Calculated properties

Crystal & Case & Method & Remark & Result \\
\hline
(011)-oriented head-to-tail 90° domain wall in the Pca21 phase of HfO$_2$ & a twin that exchanges b and c, by the operation (a,c,b) & GGA-PBEsol & not checked against measurements & domain wall energy 313.7 mJ/m²; barrier for the whole wall to move one step, with oxygen staying in its cation tetrahedron 17.4 mJ/m²; polarization jump across the domain wall, O kept within its cation tetrahedron 77.1 μC/cm2 \\
(010) 180° DW in polar Pca21-phase ZrO$_2$ & with the tetragonal pattern reversed and the polar layers in register, which is locally Pbca, strained across the polar axis by 0% along a and +1.5% along b & HSE06 on r²SCAN+rVV10 geometries & not checked against measurements & domain wall energy 12.9 mJ/m²; barrier for the whole wall to move one step, with oxygen staying in its cation tetrahedron 451.9 mJ/m² \\